Computed values

- a-InGaZnO (In:Ga:Zn = 4:2:3), Zn atom (bonded to 4 O at 1.89 to 2.09 Å), pristine, quenched model 1: LAK on r2SCAN geometries (remark: such values missed their lab check; a learned potential made the glass) ⁶⁷Zn quadrupolar coupling constant C_Q -25.4 MHz
- HfO$_{2}$ (space group Pca2$_{1}$), Mn interstitial, lowest-energy state along the hop path: HSE06 hybrid DFT (remark: a rival form or path lies close; the supercell may bias an open shell's anisotropy; not checked against measurements) minimum principal component of the elastic dipole tensor for q = 0 (positive = expansive) 9.6 eV, second-largest principal component of the elastic dipole tensor for charge state 0 (positive if the defect expands the lattice) 12.1 eV, elastic dipole tensor, max. principal value (q = 0, > 0 for expansion) 18.6 eV
- CH$_{2}$NH* dissociation to CHNH* + H* at the (10$\bar{1}$1) surface of ruthenium: r2SCAN+rVV10//rev-vdW-DF2 (remark: not checked against measurements) surface reaction energy ΔE, each adsorbate in its own cell -0.57 eV
- N$_{2}$* dissociation to 2 N* on NH/Rh(111) at a coverage of 7.9 NH/nm², supercell area of 1.01 nm²: harmonic transition-state theory on RPBE//rev-vdW-DF2 (remark: the layer rearranges into a higher form than its reference, and a lower one may exist) log10 of the reverse rate constant in s⁻¹ at 300 °C, per site at unit coverages -1.0, common logarithm of the reaction probability per surface collision from the gas phase at 300 °C, layer blocking not included -41.0